TiAu₃Zn₂ [P4/mmm], magnesium incorporated on the zinc sublattice, sublattice concentration 1/8 / r²SCAN+D3(BJ)-ATM / density of electronic states g(E) within roughly 0.4 eV on either side of the Fermi level: 0.420 states/eV per atom / near-EF spin polarization: 14.34 % / largest on-site spin moment: 0.856 μB
La₁₀Ag₈ZnCu [I4/mmm] / r²SCAN+D3(BJ) / density of electronic states g(E) within roughly 0.4 eV on either side of the Fermi level: 0.970 states/eV per atom
Ti6CuNi [P4/mmm] / r2SCAN / lattice parameter a: 2.917 Å / lattice constant c: 7.245 Å / theoretical density: 5.514 g cm⁻³ / average nearest-neighbour interatomic distance: 2.694 Å / mean nearest-neighbour (NN) distance of copper for a coordination number of 12: 2.733 Å / mean nearest-neighbour (NN) distance of nickel for a coordination number of 12: 2.733 Å
Y₅Ni₂Te [Fmmm] / HSE06 / density of electronic states g(E) within roughly 0.4 eV on either side of the Fermi level: 0.701 states/eV per atom
(110)-oriented ordered FrBr₀.₄I₀.₆ surface [C2/m], 10.1 Å thin film / HSE06 / surface energy per unit area: 0.17 J/m²
RuPt₅ [P4/mmm] / r²SCAN+D3(BJ) / volume: 14.8 Å³/atom
CsKZnSn [Amm2], neutral cesium antisite on the potassium site, 32-atom cell, chemical potentials of the pure elements / PBEsol / defect formation enthalpy ΔHf: -0.13 eV
(101)-oriented Pd₃ZnIn₂ surface [P4/mmm], 9.0 Å thin film / PBEsol / work function φ: 4.35 eV
Sr₂YS₃ [P-3m1], neutral missing yttrium atom, periodic cell with 24 atoms / r2SCAN / mean outward relaxation of the nearest neighbours around the defect: 0.100 Å / largest displacement of a host atom: 0.114 Å
Sn₃S₄Se₂, neutral sulfur antisite on the selenium site in a sheet, periodic cell with 36 atoms / HSE06 (remark: doubtful) / ionization energy: 6.95 eV
In₂Ga₅P₆As [P1], tin incorporated on the indium sublattice (next to 2 As and 2 P), sublattice concentration 1/4 / r2SCAN (remark: doubtful) / substitutional energy: 1.50 eV
Nb₅Mo₄Ru [P4/mmm] / PBEsol / elastic modulus C33: 414.6 GPa / elastic modulus C44: 70.86 GPa / VRH Poisson's ratio: 0.331 / longitudinal sound speed in the polycrystalline material: 6.042 km/s / isotropic aggregate VS: 3.036 km/s / θD from the mean sound velocity: 400.9 K